Cr2PCl (P-4m2) by r²SCAN => maximum spin magnetic moment on a single atom 3.853 μB